(0 0 1) Zr2FeNiIr2Al2 surface [P-4m2], terminated by NiIr over ZrAl and, on the other side, terminated by ZrAl over FeIr; r2SCAN; mean surface energy: 2.42 J/m²; mean tensile surface stress averaged over directions: 3.0 N/m
Sc5In2Te2 (scandium indium telluride) [Cmce], (1 1 0) facet, terminated by half a plane of Sc over Sc and In; r2SCAN; surface energy: 1.08 J/m²
Mn-Co compound Mn3Co [Immm], (1 1 2) facet, terminated by Mn3Co over Mn3Co; r2SCAN; surface energy: 1.98 J/m²
RbLiHfS3 (rubidium lithium hafnium sulfide) [Cmcm], Hf antisite on the Li site, in the growth that favours it most; r2SCAN with HSE06 band edges; formation energy with Fermi level at valence band top (charge +3): -4.44 eV; formation energy with Fermi level at valence band top (charge +1): -0.55 eV
Cu2MgSiSe2S2 [Fmm2], vanadium substituting for Mg; r2SCAN with HSE06 band edges (remark: further charges may be stable); transition level above valence band (+1/0): 0.64 eV; transition level below conduction band (+1/0): 1.77 eV; transition level above valence band (0/-1): 2.39 eV; transition level below conduction band (0/-1): 0.01 eV
Sr2Mn3As2O2 [I4/mmm]; r2SCAN; energy of formation: -1.67 eV per atom
Heusler Co2MnSi, iridium dissolved at low concentration; r2SCAN (remark: it replaces Co; with a chemical potential of -0.57 eV for the replaced atom); heat of solution from its element: -0.72 eV
AgCd2GaSe4 (silver cadmium gallium selenide) [I-42m], F substituting for Se, in the growth that favours it most; r2SCAN+rVV10 with HSE06 band edges; formation energy with Fermi level at valence band top (charge +1): 0.65 eV; formation energy with Fermi level at valence band top (charge -1): 3.15 eV
HfSiO4 [I41/amd], B on Si's site next to a vacancy of O; HSE06; transition level above valence band (+2/+1): 0.14 eV; transition level below conduction band (+2/+1): 7.10 eV; transition level above valence band (+1/0): 4.88 eV; transition level below conduction band (+1/0): 2.36 eV; transition level above valence band (0/-1): 5.61 eV; transition level below conduction band (0/-1): 1.63 eV
(1 0 2) Cu2BeSiTe4 surface [I-42m], terminated by Cu2BeSiTe4 over Cu2BeSiTe4, from the bulk band edges; r2SCAN+rVV10; ionization potential: 4.76 eV
CuAlSeS [I2_12_12_1], F substituting for Se; HSE06; transition level above valence band (+1/-1): 1.73 eV; transition level below conduction band (+1/-1): 0.89 eV
Sr3Au [Cmcm]; r2SCAN+rVV10; layer spacing in the crystal: 7.13 Å; shortest contact between layers: 4.36 Å